Simulation summary

ZnSe:As (F-43m, [As] = 1.4×10²¹ cm⁻³, 6.25% of the Se sublattice), periodically repeated neutral dopants, lattice constants fixed at the undoped r2SCAN values, no SOC / HSE06 on r2SCAN geometries (remark: not checked against measurements) / doping-induced shift of the lowest sublevel of the split valence band edge -0.497 eV / Bloch spectral weight of the lowest level of the split VBM 17 % / dopant-induced energy shift of the second-lowest-lying state split from the valence-band edge 0.315 eV / spectral weight carried by the second-lowest component of the split valence band maximum 81 %
GaN (P63mc) with Bi on 1.39% of the N sites (6.1×10²⁰ cm⁻³), periodic array of neutral dopants, at the undoped r2SCAN lattice, no spin-orbit coupling / TASK on r2SCAN geometries (remark: not checked against measurements) / doping-induced shift of the lowest sublevel of the split valence band edge -0.080 eV / Bloch spectral weight of the lowest level of the split VBM 82 % / dopant-induced energy shift of the second-lowest-lying state split from the valence-band edge 1.018 eV / spectral weight carried by the second-lowest component of the split valence band maximum 10 %
BAs (F-43m) with O on 3.12% of the As sites (1.1×10²¹ cm⁻³), periodic array of neutral dopants, at the undoped r2SCAN lattice, site symmetry mm2, no spin-orbit coupling / HSE06 on r2SCAN geometries (remark: not checked against measurements; another form is close in energy, and other methods may prefer it) / shift due to doping of the lowest-energy majority-spin level arising from the splitting of the valence band maximum (VBM) -0.269 eV / spectral weight w of the lowest-lying sublevel of the majority-spin valence-band edge 13 % / energy shift on doping of the second-lowest component of the split valence band maximum in the majority-spin channel -0.201 eV / spectral weight of the second-lowest-energy component of the split valence band maximum in the majority-spin channel 30 % / shift on doping of the third level from the bottom of the split valence band edge, spin majority -0.139 eV / third-lowest split VB-edge level spectral weight, majority spin 24 %
anatase TiO2 (I41/amd) containing 4.6×10²⁰ cm⁻³ substitutional Si on Ti sites (1.56% site fraction), periodically repeated neutral dopants, lattice constants fixed at the undoped r2SCAN values, no SOC / DFT-r2SCAN (remark: not checked against measurements) / doping-induced shift of the lowest sublevel of the split valence band edge -0.038 eV / Bloch spectral weight of the lowest level of the split VBM 41 % / dopant-induced energy shift of the second-lowest-lying state split from the valence-band edge 0.059 eV / spectral weight carried by the second-lowest component of the split valence band maximum 55 %
GaAlAs2 (space group P-4m2) in which Cd replaces 3.12% of the Ga atoms (3.4×10²⁰ cm⁻³), ordered alloy phase, periodic dopants in the neutral charge state, undoped r2SCAN lattice vectors, spin-orbit effects omitted / LAK on r2SCAN geometries (remark: not checked against measurements) / doping-induced shift of the lowest sublevel of the split valence band edge -0.278 eV / Bloch spectral weight of the lowest level of the split VBM 15 % / dopant-induced energy shift of the second-lowest-lying state split from the valence-band edge 0.094 eV / spectral weight carried by the second-lowest component of the split valence band maximum 84 %
As-doped InGaZnO4 (R3m, 11.1% of Zn sites substituted, 1.4×10²¹ cm⁻³), crystal with distinct Ga and Zn layers, neutral supercell doping, frozen undoped r2SCAN lattice, site point group 1, scalar-relativistic (no SOC) / LAK on r2SCAN geometries (remark: not checked against measurements; another form is close in energy, and other methods may prefer it) / doping-induced shift of the lowest sublevel of the split valence band edge -0.286 eV / Bloch spectral weight of the lowest level of the split VBM 12 % / dopant-induced energy shift of the second-lowest-lying state split from the valence-band edge -0.042 eV / spectral weight carried by the second-lowest component of the split valence band maximum 32 % / shift upon doping of the third-lowest split VB-edge level 0.092 eV / spectral weight of the third-lowest component of the split valence band edge 21 %
heavily Tl-doped 4H-SiC (P6_3mc) with 6.25% substitution on the C sublattice (3.0×10²¹ cm⁻³), ordered neutral h-site dopants, 4 Si neighbors, undoped-host lattice (r2SCAN), site sym. 3m, w/o SOC / TASK on r2SCAN geometries (remark: not checked against measurements; the structure may be peculiar to so small a cell; another form is close in energy, and other methods may prefer it) / doping-induced shift of the lowest sublevel of the split valence band edge -0.314 eV / Bloch spectral weight of the lowest level of the split VBM 71 % / dopant-induced energy shift of the second-lowest-lying state split from the valence-band edge 4.083 eV / spectral weight carried by the second-lowest component of the split valence band maximum 11 %
heavily Be-doped 4H-SiC (P6_3mc) with 6.25% substitution on the Si sublattice (3.0×10²¹ cm⁻³), ordered neutral h-site dopants, 4 C neighbors, undoped-host lattice (r2SCAN), site sym. 3m, w/o SOC / LAK on r2SCAN geometries (remark: not checked against measurements; another form is close in energy, and other methods may prefer it; its carriers are neither clearly free nor bound; the valence band edge is ill-defined) / ΔE_VBM (doped − undoped, lowest sublevel, minority spin) -0.241 eV / minority-spin spectral weight of the lowest level of the split valence band edge 48 % / doping-induced valence-band-edge shift ΔE_v for the second-lowest split component (minority spin) 0.682 eV / spectral weight of the second-lowest minority-spin level derived from the valence-band edge 49 %
heavily vanadium-doped germanium (Fd-3m, 3.12% of sites substituted, 1.4×10²¹ cm⁻³), regularly spaced neutral dopants, constrained to the pristine r2SCAN cell, no SO coupling, CBM assigned to the L point / TASK on r2SCAN geometries (remark: not checked against measurements; the valence band edge is ill-defined) / shift due to doping of the lowest-energy majority-spin level arising from the splitting of the valence band maximum (VBM) -0.364 eV / spectral weight w of the lowest-lying sublevel of the majority-spin valence-band edge 70 % / energy shift on doping of the second-lowest component of the split valence band maximum in the majority-spin channel 1.464 eV / spectral weight of the second-lowest-energy component of the split valence band maximum in the majority-spin channel 19 % / shift on doping of the third level from the bottom of the split valence band edge, spin majority 1.787 eV / third-lowest split VB-edge level spectral weight, majority spin 8 %
3C-SiC (F-43m) with Cd on 3.12% of the C sites (1.5×10²¹ cm⁻³), periodic array of neutral dopants, at the undoped r2SCAN lattice, no spin-orbit coupling / HSE06 on r2SCAN geometries (remark: not checked against measurements) / shift due to doping of the lowest-energy majority-spin level arising from the splitting of the valence band maximum (VBM) -0.284 eV / spectral weight w of the lowest-lying sublevel of the majority-spin valence-band edge 83 % / energy shift on doping of the second-lowest component of the split valence band maximum in the majority-spin channel 2.098 eV / spectral weight of the second-lowest-energy component of the split valence band maximum in the majority-spin channel 11 %